DFT results

According to r2SCAN, GaNi$_{4}$Pr [Cmmm] has a formation energy of -0.40 eV per atom. At the r2SCAN with HSE06 band edges level, an InPt gate electrode on Al$_{2}$O$_{3}$ (remark: a learned potential made the glass; doubtful) shows a hole barrier of 4.11 eV. At the r2SCAN level, B$_{2}$Co$_{2}$Er(116) [I4/mmm] (spin-unpolarized) shows a surface energy of 2.35 J/m². According to r2SCAN, B$_{6}$Ta$_{2}$Zr(11$\bar{2}$6) [P6/mmm] has a work function of 4.08 eV. According to HSE06+SOC, the In$_{0.1875}$Ga$_{0.8125}$As$_{0.1875}$Sb$_{0.8125}$–InAlAs (In fraction 0.1875) heterointerface on InP(001) has an electron barrier from the first layer into the second of 0.158 eV, a hole barrier from the first layer into the second of 1.16 eV, a calculated first layer's gap of 0.438 eV and a calculated second layer's gap of 1.75 eV. According to r2SCAN+rVV10 with HSE06 band edges, F-43m ZnS(110) on R-3 Y6WO12(10-11), fit 2 has a valence offset (film less substrate) of 0.929 eV and a conduction offset (film less substrate) of -0.0835 eV. According to r2SCAN, Na5Mg6Zn4Al5S20 [I-4] has a strain at the best match to InP(001) that keeps its symmetry of 0.5 %, a smallest cell that fits InP(001) within 2% of 35 Å², a strain at the best simple match to InP(001) that keeps its symmetry of 0.5 % and a strain at the best simple match to InP(001) of 0.5 %. According to r2SCAN+rVV10 with HSE06 band edges, cubic BaF$_{2}$(111)/orthorhombic Ag$_{5}$SbS$_{4}$(010) has a valence offset (film less substrate) of -3.40 eV and a conduction offset (film less substrate) of 3.95 eV. At the r2SCAN+rVV10 with HSE06 band edges level, Fm-3m ScSb(100) on Fm-3m NaBr(100), fit 2 (remark: this method failed a lab check: a barrier's change between two metals on one substrate) shows an electron barrier of 2.16 eV and a hole barrier of 3.17 eV. At the r2SCAN+rVV10 with HSE06 band edges level, cubic CaS(100)/trigonal CaMg$_{2}$Sb$_{2}$(0001) shows a valence offset (film less substrate) of -2.44 eV and a conduction offset (film less substrate) of -0.218 eV. At the r2SCAN+rVV10 with HSE06 band edges level, trigonal AlPO$_{4}$(10$\bar{1}$0)/rhombohedral IrF$_{3}$(01$\bar{1}$2), fit 2 shows a valence offset (film less substrate) of -3.45 eV and a conduction offset (film less substrate) of 1.16 eV. According to r2SCAN+rVV10, cubic NdCd(110)/cubic ZnS(110) (remark: this method failed a lab check: work of separation) has a work of separation of 1.75 J/m².